DFT-r2SCAN predicts that Ti at the coincidence interface of Cu(111) with Ti(0001) (substituting on the most open Cu site, one solute atom per 0.66 nm², matched at 4:3 surface cells, rotated by 30°, Ti strained by -0.6% and -0.6%) (remark: not checked against measurements; an idealized interface, with no sites tried inside the Ti) has a segregation energy ΔE_seg from a bulk Cu substitutional site (negative if bound) of -0.11 eV.